Formula	Symmetry	Case	Functional	Remark	Electron affinity (EA) [eV]
AgZn2AlSe4 (silver zinc aluminum selenide)	I-42m	(100) slab, 11.5 Å film	HSE	-	4.43
Bi2STeI2	Pm	sheet, 2 layers	TASK	doubtful	4.59
ordered PbS0.5Se0.5	Pmn2_1	(100) slab, 4.3 Å film	r²SCAN	-	3.08
HfNAt	Pmmn	sheet, 2 layers	r²SCAN+rVV10	-	3.72
YCuO3 (yttrium copper oxide)	Pbcm	(010) slab, 18.2 Å film	r²SCAN+rVV10	-	4.86
MgV2O6	C2/c	(001) surface, 10.8 Å film	GGA-PBEsol	-	5.46
ordered In0.6Al0.4P0.2Sb0.8	R3m	(11-20) slab, 4.4 Å film	GGA-PBEsol	-	3.72
CrAsTe	Pca21	(100) surface, 12.6 Å film	HSE	-	4.71
RbBaBr3 (rubidium barium bromide)	Pmmn	(100) slab, 12.2 Å film	HSE12s	-	1.26
ordered Ga0.2Al0.8As0.2Sb0.8	R3m	(11-20) slab, 4.3 Å film	HISS	-	3.55
B2 KF	-	(110) slab, 13.5 Å film	HSE	-	0.56
RbFeO6I	P312	(11-20) surface, 7.5 Å film	GGA-PBEsol	-	6.13
ordered PbS0.8Se0.2	I4/m	(001) slab, 11.9 Å film	AM05	-	3.05
TiSi2C3	P3m1	(11-20) slab, 6.3 Å film	DFT-LDA	-	4.06
Cu4ZrS4	I-42m	(001) surface, 21.4 Å film	r²SCAN	-	4.51
ordered Hf0.5Ti0.5Se2	Imma	(110) slab, 5.2 Å film	GAM	-	4.62